Simulation summary

We ran PBEsol on a neutral titanium vacancy (V_Ti) (site 2 of 3) in trigonal Ti3CoAl4 [No. 156] (simulation box of 32 atoms) and found that its mean outward shift of the defect site's first shell of neighbours is -0.030 Å and its largest shift of a host atom is 0.486 Å. When the (11-20) surface of Nb3VN4 [P-6m2] (4.4 Å film) is calculated with PBE, the work function is 3.52 eV.